Calculated properties

With RPBE, we obtain for a single Sn adatom on TiN(111) with 1 ML of F occupying the sites of the next N layer (unreacted adsorbed state) (remark: the same calculation in r2SCAN+rVV10 missed its lab check; rests on an intact structure that is metastable against reacting with the surface; an idealized termination) an Eb = E_slab + E_atom − E_slab+atom of 0.11 eV.
Calculations on the In adatom on single-layer 1T-HfS2 (unreacted adsorbed state) with HSE06+D3(BJ)//r2SCAN+rVV10 (remark: the same calculation in r2SCAN+rVV10 missed its lab check; the program warned about an electronic state) yield an Eb = E_slab + E_atom − E_slab+atom of 2.28 eV.